Simulation summary

| formula | space group | case | lab value | method | result |
|---|---|---|---|---|---|
| InGaAl2N4 | Pm | - | - | PBE0 | calculated widest gap near the Fermi level 3.623 eV; calculated gap between filled and empty levels 3.623 eV |
| PbF₄ | I4/mmm | neutral Pb vacancy (V_Pb), 25-atom simulation cell | - | r2SCAN+rVV10 | calculated widest gap near the Fermi level 1.540 eV; calculated gap between filled and empty levels 1.540 eV |
| AlBNP | P-6m2 | +1.5% biaxial strain in the (0001) plane, indexed on the ordered cell | - | HSE06 | calculated widest gap near the Fermi level 1.365 eV; calculated gap between filled and empty levels 1.365 eV |
| Ga₂AlP₃ | P3m1 | neutral F interstitial defect (Fᵢ), 24-atom simulation cell | - | HSE06+D3(BJ) | calculated widest gap near the Fermi level 2.265 eV; calculated gap between filled and empty levels 0.000 eV |
| Cs₃CuO | P6₃/mmc | Cl-on-O substitution (Cl_O), sublattice concentration 1/6 | - | HSE06 | calculated widest gap near the Fermi level 1.981 eV; calculated gap between filled and empty levels 0.000 eV; largest spin moment on one atom 0.009 μB |
| Ba4Zr2HfTiO12 | I4mm | N substituting for O (site 5 of 5), 4.17% N | - | PBEsol | calculated widest gap near the Fermi level 2.067 eV; calculated gap between filled and empty levels 0.000 eV |
| willemite-II Si₃N₄ | - | neutral Si vacancy (V_Si), 28-atom simulation cell | undoped Si3N4 (amorphous): band gap = 5.0 eV (approximate value) | HSEsol | calculated widest gap near the Fermi level 3.146 eV; calculated gap between filled and empty levels 1.276 eV; net spin moment of the cell 4 μB; largest spin moment on one atom 0.517 μB |
| t-HfO₂ | - | neutral O vacancy (V_O), 24-atom simulation cell | undoped HfO2 (monoclinic, P21/c): band gap = 5.7 eV | PBE0@PBE | calculated widest gap near the Fermi level 3.596 eV; calculated gap between filled and empty levels 3.029 eV |